Task: estimate the DFT (r2SCAN) result for Mg₃PtZn (Pmmn, no. 59).
Answer: R(450 nm) 69 %, R(550 nm) 77 %, R(633 nm) 77 % and R(650 nm) 76 %

Q: What does DFT (r2SCAN) give for TaVRhIr (I-4m2)?
A: The R(450 nm) is 60 %, the R(550 nm) is 56 %, the R(633 nm) is 55 % and the R(650 nm) is 56 %.

Q: What does r²SCAN+rVV10 give for CuTa₂S₆ (C2/m, no. 12)?
A: The volume is 19.4 Å^3/atom.

Q: What does DFT (r2SCAN) give for Hf3Ni4Bi4 (I-42m)?
A: The average Hf Bader charge is 1.56 e, the average Ni Bader charge is -0.79 e and the average Bi Bader charge is -0.39 e.

Task: estimate the r²SCAN with spin–orbit coupling result for Ce₄ZrO₁₀ (R-3m, no. 166).
Answer: r2SCAN gap with SOC 1.96 eV

Task: estimate the r²SCAN with spin–orbit coupling result for Ba₂TaO₃N (Immm, no. 71).
Answer: spin splitting ΔEVB 0.00 meV, linear spin-splitting coefficient for holes 0.00 eV Å, CB spin splitting 0.00 meV and k-linear conduction-band spin-splitting coefficient 0.00 eV Å

Q: What does DFT (r2SCAN) give for Ba₃Sr₃Ca₈ (C2/m, no. 12)?
A: The Bader volume averaged over Ba sites is 50.3 Å3, the Bader volume averaged over Sr sites is 48.1 Å3 and the Bader volume averaged over Ca sites is 50.6 Å3.

Task: estimate the r²SCAN+rVV10 result for KPrGeSe₄ (P2₁, no. 4).
Answer: electron mass parallel to the b-axis 0.51 mₑ, effective electron mass at 5° to the a direction 1.8 mₑ and effective mass of electrons at an angle of 5° to the normal of the ab plane 20 mₑ